Computed values

When tetragonal Al1 Ca1 La2 O1 in P4/mmm, no. 123 is calculated with DFT (r2SCAN), the density of states within about 0.2 eV of the Fermi level is 0.486 states/eV per atom, the Drude plasma energy (mean over directions) is 3.072 eV, the Drude plasma energy (in the basal plane) is 3.260 eV, the Drude plasma energy (along c) is 2.657 eV, the resistivity times mean free path, ρλ (mean over directions) is 23.20 10⁻¹⁶ Ω m² and the resistivity times mean free path, ρλ (in the basal plane) is 20.62 10⁻¹⁶ Ω m².